Simulation summary

substitutional C at the O site with added H near the interface between amorphous Al<sub>2</sub>O<sub>3</sub> and bixbyite In<sub>2</sub>O<sub>3</sub>(001), d<sub>int</sub> = 0.4 Å (in a-Al<sub>2</sub>O<sub>3</sub>, from interface #1) / r²SCAN (remark: one site in one model; a metastable level in HSE06; the passivant doesn't stay bonded at the defect; includes a wider rearrangement of the stack; an unsure charge correction; its depth differs with its charge; the same calculation in HSE06 missed its lab check) / position of the +6/+5 defect level above the bixbyite In<sub>2</sub>O<sub>3</sub> valence band maximum: 0.01 eV